Simulation summary

We ran PBEsol ΔSCF on r2SCAN+rVV10 geometries on a surface Ti atom (bonded to H and 7 Si, and to C of the adsorbate; level with the adsorbate-free surface's top heavy atom) beside intact adsorbed SiMe3(NHSiMe3) on bare TiSi<sub>2</sub> (001) substrate (C54 phase) (coverage = 0.64/nm2) (remark: its lab check passed, but had no case like this; the thin slab distorts; the surface is metastable, as it has a lower form; a bond of the surface opens) and found that its Ti 2p3/2 core-level shift with respect to the substrate line is 0.52 eV.
We ran RPBE ΔSCF on r2SCAN+rVV10 geometries on a surface Ti atom (bonded to 5 N, and to Co of the adsorbate; 0.1 Å below the adsorbate-free surface's top heavy atom) beside intact adsorbed CoCp(CO)2 on clean TiN(100) slab (coverage = 0.86/nm2) (remark: its lab check passed, but had no case like this; partly dissociated, with a bond stretched by over 18%) and found that its Ti 2p3/2 core-level shift with respect to the substrate line is 0.14 eV.
We ran PBEsol ΔSCF on r2SCAN+rVV10 geometries on a Ti atom (in C9H21O6Ti; bonded to 3 O, and to 2 O of the surface) of the adsorbed product of the step O-Ti(OiPr)3* + O3 → O-Ti(OiPr)2(OCMe2-OOOH)* (earlier: Ti(OiPr)4 binds at O-H and loses OiPr as iPrOH) on OH-terminated anatase TiO<sub>2</sub>(001) (4.7 terminal OH nm⁻²) (coverage = 0.78/nm2) (remark: its lab check passed, but had no case like this; the real surface's full reconstruction is left out; the product may have lower forms; less sure for a transition metal in a compound) and found that its Ti 2p3/2 core-level shift with respect to the substrate line is -0.77 eV.